Calculated properties

1. BaAl4O7 [Pnma, #62], O 1s XPS peak: DFT-HSE06 core-level binding energy referenced to the VBM 527.00 eV
2. CuSi2P3 [Imm2], at 600 K: DFT-r2SCAN phonon frequency below which 50% of the heat is carried 56 cm⁻¹, phonon frequency below which 90% of the heat is carried 175 cm⁻¹
3. BaCuP2O7 [P-1, #2]: DFT-r2SCAN (remark: without LO-TO splitting) highest optical phonon frequency at Γ 1214 cm⁻¹
4. Ba3AsN [P63/mmc, #194]: HSE06+SOC a-axis electrical conductivity per relaxation time σ/τ of the undoped material at 900 K 0.00083 ×10¹⁸ per Ω m s, undoped electrical conductivity over relaxation time along the c axis at 900 K 0.00063 ×10¹⁸ per Ω m s
5. ZnBe3Te4 [P-43m, #215]: DFT-r2SCAN (remark: signs depend on the cell's orientation) ionic Pockels tensor component r41^ion 0.50 pm/V
6. Ca3Mg2Cu2Sb4 [P-3m1]: r²SCAN+rVV10 vibrational free energy F_vib at T = 50 K 27 meV/atom, vibrational free energy F_vib at T = 100 K 22 meV/atom, vibrational free energy F_vib at T = 200 K 0.0 meV/atom, vibrational free energy F_vib at T = 298 K -34 meV/atom, vibrational free energy F_vib at T = 600 K -179 meV/atom, vibrational free energy F_vib at T = 1000 K -431 meV/atom
7. Cs2Li2SiO4 [P-1, #2]: DFT-r2SCAN root-mean-square displacement of Cs along one axis at 0 K 0.046 Å, root-mean-square displacement of Li along one axis at 0 K 0.081 Å, root-mean-square displacement of Si along one axis at 0 K 0.045 Å, root-mean-square displacement of O along one axis at 0 K 0.063 Å
8. NaH2AsO4·H2O [P21/m], holes: HSE06+SOC (remark: The holes are so heavy that they may hop rather than move in bands, which the calculation assumes) thermoelectric power (TEP) at 900 K with doping of 1e+18 per cubic centimetre 874 uV/K, thermoelectric power (TEP) at 900 K with doping of 1e+19 per cubic centimetre 676 uV/K, thermoelectric power (TEP) at 900 K with doping of 1e+20 per cubic centimetre 478 uV/K, thermoelectric power (TEP) at 900 K with doping of 1e+21 per cubic centimetre 280 uV/K
9. GeAs2O7 [P-1, #2]: DFT-HSE06 high-frequency dielectric constant 2.97, index of refraction (n) 1.72, birefringence 0.046, sub-gap reflectivity R 0.070, electronic polarisability 12.3 Å³ per formula unit
10. BaAl2Ti2O8 [P-3]: DFT-r2SCAN √⟨u_c²⟩ of Ba at 298 K 0.100 Å, u_rms,⊥c(Ba, 298 K) 0.120 Å, √⟨u_c²⟩ of Al at 298 K 0.092 Å, u_rms,⊥c(Al, 298 K) 0.087 Å, √⟨u_c²⟩ of Ti at 298 K 0.089 Å, u_rms,⊥c(Ti, 298 K) 0.085 Å
11. Li8CoO6 [P63cm, #185]: r²SCAN+U root-mean-square displacement of Li along one axis at 0 K 0.080 Å, root-mean-square displacement of Co along one axis at 0 K 0.038 Å, root-mean-square displacement of O along one axis at 0 K 0.058 Å
12. CaCu4Al [Cmmm, #65]: DFT-r2SCAN superconducting Tc (mu* = 0.10) 0.25 K, superconducting Tc (mu* = 0.16) 0.00 K
13. Sb4Se3 [R-3m], holes: r²SCAN+SOC (remark: The undoped crystal's own electrons and holes change the coefficient by 10 μV/K or more up to 10¹⁹ per cm³ at 300 K, up to 10²⁰ at 600 K and up to 10²⁰ at 900 K, and the second set's often at heavier doping and lower temperature too. Those values hang on the gap, and on giving electrons and holes the same relaxation time. r2SCAN usually makes a gap too narrow. HSE06 gives these bands a gap of 0.04 eV) peak τ-scaled power factor σS²/τ at 300 K 10 ×10¹⁰ W/(m K² s), peak τ-scaled power factor σS²/τ at 600 K 26 ×10¹⁰ W/(m K² s), peak τ-scaled power factor σS²/τ at 900 K 33 ×10¹⁰ W/(m K² s)
14. SnGeVO6 [P42nm], at 300 K: r²SCAN+U intragranular κ_lat along the a axis (grain size 100 nm) 9.4 W m⁻¹ K⁻¹, lattice contribution to the thermal conductivity along b within one grain of size 100 nm 9.4 W m⁻¹ K⁻¹, lattice thermal conductivity along the c axis within a single 100 nm grain 9.7 W m⁻¹ K⁻¹
15. Zn3BeTe4 [P-43m, #215], n-type carriers: r²SCAN+SOC thermoelectric power (TEP) at 300 K with doping of 1e+18 per cubic centimetre -469 uV/K, thermoelectric power (TEP) at 300 K with doping of 1e+19 per cubic centimetre -279 uV/K, thermoelectric power (TEP) at 300 K with doping of 1e+20 per cubic centimetre -127 uV/K, thermoelectric power (TEP) at 300 K with doping of 1e+21 per cubic centimetre -47 uV/K
16. RhSbS [P213, #198], p-type carriers: r²SCAN+SOC (remark: The undoped crystal's own electrons and holes change the coefficient by 10 μV/K or more up to 10¹⁸ per cm³ at 900 K, and the second set's often at heavier doping and lower temperature too. Those values hang on the gap, and on giving electrons and holes the same relaxation time. r2SCAN usually makes a gap too narrow. HSE06 gives these bands a gap of 1.43 eV) peak τ-scaled power factor σS²/τ at 300 K 20 ×10¹⁰ W/(m K² s), peak τ-scaled power factor σS²/τ at 600 K 50 ×10¹⁰ W/(m K² s), peak τ-scaled power factor σS²/τ at 900 K 71 ×10¹⁰ W/(m K² s)